Simulation summary

Task: estimate the HSEsol result for Ru4NiPt3P4 [#215].
Answer: longitudinal sound velocity v_l (polycrystalline) 6.046 km s⁻¹, transverse acoustic velocity v_T in polycrystalline form 3.129 km s⁻¹ and Debye temperature derived from elastic moduli 437.4 K

Task: estimate the rVV10 result for Zr4Ta4Se3S [#107].
Answer: mean atomic volume 20 Å³ per atom

Q: What does HSE give for LiVO2 [#194]?
A: The calculated VBM–CBM gap is 1.6 eV.

Q: What does r2SCAN-L give for AlB2-type yttrium diboride [#191]?
A: The electronic DOS in a window of about ±0.2 eV centered on the Fermi energy is 0.303 states/eV per atom and the Fermi-surface average of v_F is 6.166 10⁵ m/s.